Computed values

| Formula | Symmetry | Case | Theory | RPBE reaction energy for formation from the competing phases [meV/atom] |
|---|---|---|---|---|
| Ca<sub>3</sub>Pt<sub>7</sub>Si<sub>4</sub> | C2/m, monoclinic | compare: mixture | RPBE against the same mixture relaxed again | 47 |
| CaHgO<sub>2</sub> | R-3m, rhombohedral | compare: mixture | RPBE against the same mixture relaxed again | -133 |
| Zr<sub>2</sub>CuSb<sub>3</sub> | P-4m2, tetragonal | compare: mixture | RPBE against the same mixture relaxed again | 49 |
| half-Heusler VRuSb | - | compare: mixture | RPBE against the same mixture relaxed again | 47 |
| Y<sub>3</sub>Ni<sub>4</sub>Zn<sub>2</sub> | Amm2, orthorhombic | compare: mixture | RPBE against the same mixture relaxed again | 36 |
| ScBC | P6<sub>3</sub>/mmc, hexagonal | compare: mixture | RPBE against the same mixture relaxed again | 48 |
| TiNi<sub>6</sub>Zn | P4/mmm, tetragonal | compare: mixture | RPBE against the same mixture relaxed again | -2 |
| Hf<sub>2</sub>Ta<sub>2</sub>C<sub>3</sub> | C2/m, monoclinic | compare: mixture | RPBE against the same mixture relaxed again | 21 |
| Ni3InGe2 | P6/mmm | compare: mixture | RPBE against the same mixture relaxed again | -16 |
| LaMgCu<sub>2</sub> | P6<sub>3</sub>/mmc, hexagonal | compare: mixture | RPBE against the same mixture relaxed again | 11 |
| Ni<sub>4</sub>Sb<sub>3</sub>Te<sub>5</sub> | R3, rhombohedral | compare: mixture | RPBE against the same mixture relaxed again | 72 |
| LaCo<sub>5</sub>Ge<sub>3</sub> | Cmcm, orthorhombic | compare: mixture | RPBE against the same mixture relaxed again | 41 |
| Fe<sub>7</sub>InN<sub>2</sub> | Fm-3m, cubic | compare: mixture | RPBE against the same mixture relaxed again | 55 |